Q: What does DFT (r2SCAN) give for Cu2ZnHfS4 (I-42m)?
A: The lowest ω_opt(Γ) (< 0 if imaginary) is 66.58 1/cm.

Q: What does hybrid DFT (HSE06) give for TaPd2Pt (P4/mmm, #123) (on the lattice of VPd2Pt)?
A: The lowest ω_opt(Γ) (< 0 if imaginary) is 116.8 1/cm.

Task: estimate the PET-OMAD-S (machine-learned potential) result for GaAl2BN4 (Pm, #6).
Answer: lowest ω_opt(Γ) (< 0 if imaginary) 187.2 1/cm

Q: What does DFT (PBEsol) give for InGa3P3Sb (R3m) (+1% biaxial strain in the (0001) plane, other dimensions held)?
A: The lowest ω_opt(Γ) (< 0 if imaginary) is 42.69 1/cm.

Task: estimate the DFT (PBEsol) result for HgZn4SeTe4 (Cm, #8) (+1.5% biaxial strain in the (001) plane, other dimensions held).
Answer: lowest ω_opt(Γ) (< 0 if imaginary) 28.21 1/cm

Task: estimate the SevenNet-0 (machine-learned potential) result for Cd4SSe3 (Pmmm) (on the lattice of Sn4SSe3).
Answer: lowest ω_opt(Γ) (< 0 if imaginary) -108.8 1/cm

Task: estimate the DFT (PBEsol) result for LN-type ZnSnO3 (+2.25% uniaxial strain along [0001], other dimensions held).
Answer: lowest ω_opt(Γ) (< 0 if imaginary) 99.61 1/cm

Task: estimate the DFT (PBEsol) result for Al2ScPd3 (P4/mmm, #123).
Answer: lowest ω_opt(Γ) (< 0 if imaginary) 84.13 1/cm, ab-plane electron-phonon resistivity at room temperature 12.42 μΩ·cm, 300 K lattice-scattering resistivity along c 16.36 μΩ·cm, EPC constant λ 0.389 and 300 K electron mean free path 10.50 nm

Q: What does PET-OMat-S (machine-learned potential) give for LaLu2Ga2 (I4/mmm, #139)?
A: The lowest ω_opt(Γ) (< 0 if imaginary) is 53.04 1/cm.

Task: estimate the DFT (PBEsol) result for Rb2SiCl6 (Fm-3m).
Answer: lowest ω_opt(Γ) (< 0 if imaginary) 52.58 1/cm, average ε∞ 2.872, directionally averaged long-wavelength refractive index 1.695 and optical birefringence (extraordinary minus ordinary) 0.000

Task: estimate the optB88-vdW result for SeO2 (C2/c) (remark: doubtful: it relaxed to a cell whose proportions differ from the given one's by over 8%).
Answer: lowest ω_opt(Γ) (< 0 if imaginary) 102.2 1/cm

Task: estimate the MACE-MPA-0 (machine-learned potential) result for FeRhCoSi (F-43m, #216) (+1% uniaxial strain along [001]).
Answer: lowest ω_opt(Γ) (< 0 if imaginary) 177.9 1/cm